| Compound | Case | Functional | Remark | Result |
|---|---|---|---|---|
| one Ta adatom on free-standing monolayer 1H-MoS$_2$ with a 21.8° pentagon-heptagon tilt boundary containing Mo-Mo bonds | - | HSE06+rVV10 on r²SCAN+rVV10 geometries | not checked against measurements; leaving the opening costs more | energy barrier for passing through the monolayer from the landing site 0.81 eV; penetration barrier through the sheet from the most stable site 1.24 eV |
| one Mo atom on free-standing monolayer 1H-NbS2 with two S vacancies, one in each face and as close as they can be | - | r²SCAN+rVV10 on rev-vdW-DF2 geometries | not checked against measurements; noisy, as this method makes the sheet falsely magnetic | energy barrier for passing through the monolayer from the landing site 2.31 eV |
| one B atom on defective freestanding ML h-BN (single V_N) | the relaxed defect's two sides differ, and one is called the upper | HSE06-D3(BJ) on r²SCAN+rVV10 geometries | r2SCAN+rVV10 missed the one such barrier measured; only between two bound sites, not for getting free; leaving the opening costs more; changing places with one of the sheet's atoms may be far easier; partly strain, at r2SCAN+rVV10's lattice constant | barrier to pass through the sheet from where it lands (from above) 0.12 eV; barrier to pass through the sheet from where it lands (from below) 0.12 eV |
| lone titanium (Ti) atom on free-standing monolayer h-BN with an isolated B vacancy, lattice stretched 4% in both in-plane directions | - | HSE06+rVV10 on r²SCAN+rVV10 geometries | not checked against measurements; leaving the opening costs more | energy barrier for passing through the monolayer from the landing site 0.49 eV |
| one Na atom on free-standing monolayer 1H-MoS2 with O in place of one S of the upper face | - | rev-vdW-DF2 on r²SCAN+rVV10 geometries | not checked against measurements | energy barrier for penetration through the sheet from above, measured from the landing site 7.64 eV; E$_b$(bottom→top) through the sheet, referenced to the landing site 7.25 eV |
| one Na atom on free-standing graphene with a divacancy rebuilt as three pentagons and three heptagons | - | r²SCAN+rVV10 | not checked against measurements | energy barrier for passing through the monolayer from the landing site 9.02 eV |
| single Ti atom on freestanding 1H-WS$_2$ monolayer with an S divacancy formed by removing the top and bottom S atoms of one column | - | HSE06+rVV10 on r²SCAN+rVV10 geometries | not checked against measurements | energy barrier for passing through the monolayer from the landing site 4.26 eV |
| one O atom on defective freestanding ML h-BN (single V_B) | - | HSE06-D3(BJ) on r²SCAN+rVV10 geometries | r2SCAN+rVV10 missed the one such barrier measured; a lower path may be missing; only between two bound sites, not for getting free; leaving the opening costs more; partly strain, at r2SCAN+rVV10's lattice constant | energy barrier for passing through the sheet from the landing site 0.44 eV |
| one Cu atom on free-standing pristine graphene, at 2% biaxial tension | - | r²SCAN+rVV10 | not checked against measurements | energy barrier for passing through the monolayer from the landing site 8.22 eV |
| one Mo atom on free-standing pristine monolayer GaS | - | RPBE on r²SCAN+rVV10 geometries | not checked against measurements; the top is a crossing of two electronic states; a trap on the path costs more to leave; the highest hop lies on one face, not in the crossing; assumes that the spin changes freely | energy barrier for passing through the monolayer from the landing site 0.34 eV |
| single Ru adatom on suspended single-layer 1H-MoS$_2$ containing one S vacancy in its upper face, at 4% biaxial tension | - | RPBE on r²SCAN+rVV10 geometries | not checked against measurements; from below, a trap on the path costs more to leave | energy barrier for penetration through the sheet from above, measured from the landing site 2.45 eV; E$_b$(bottom→top) through the sheet, referenced to the landing site 0.72 eV |
| one Rh atom on free-standing pristine monolayer 1H-MoSe2 | - | RPBE on r²SCAN+rVV10 geometries | not checked against measurements | energy barrier for passing through the monolayer from the landing site 2.31 eV |